Computed values

When a neutral Cd interstitial in Cd4SSe3 [Pm] (32-atom cell, from the pure elements) is calculated with mBEEF (remark: doubtful: it includes the strain energy of another functional's geometry), the formation energy E_f is 2.36 eV.